Calculated properties

## alpha-NbO₂
revPBE results
remark: of the electrons alone, at long wavelengths
refractive index (RI): 3.46
birefringence Δn: 0.206

## hardystonite (Ca₂ZnSi₂O₇)
HSE06 results
remark: of the electrons alone, at long wavelengths
refractive index (RI): 1.66
birefringence Δn: 0.00824
experiment: refractive index = 1.6718 (hardystonite, at 589 nm, in the basal plane)

## MgGa₂S₄ (C2/c)
B3LYP results
remark: of the electrons alone, at long wavelengths
refractive index (RI): 2.22
birefringence Δn: 0.100

## alpha-CsCl (Pm-3m)
HSE06 results
remark: of the electrons alone, at long wavelengths
refractive index (RI): 1.62
birefringence Δn: 0.000
experiment: refractive index = 1.6418 (cubic, at 589 nm, 298 K)

## Ba₉SrTi₁₀O₃₀ (P4)
HSE06 results
remark: of the electrons alone, at long wavelengths
refractive index (RI): 2.22
birefringence Δn: 0.111

## jacobsite (MnFe₂O₄)
PBEsol+U results
remark: of the electrons alone, at long wavelengths, on the crystal relaxed again in that, with a U of 3.5 eV on Fe and 3.9 eV on Mn
refractive index (RI): 2.58
birefringence Δn: 0.000
experiment: refractive index = 2.3 (jacobsite, at 589 nm)

## CdCl2-type CoCl₂, structure optimized with r2SCAN+rVV10+U
r2SCAN+U+rVV10 with independent particles and r2SCAN+U+rVV10's gap, at long wavelengths results
refractive index (RI): 1.96
birefringence Δn: 0.0742
experiment: refractive index = 1.51 (at 630 nm)

## chalcopyrite AgGaS₂ (I4̄2d), r2SCAN-D4 optimized structure
r2SCAN results
remark: of the electrons alone, at long wavelengths
refractive index (RI): 2.50
birefringence Δn: 0.0657
experiment: refractive index = 2.4 (chalcopyrite), size of the birefringence = 0.053 (single crystal, negative uniaxial)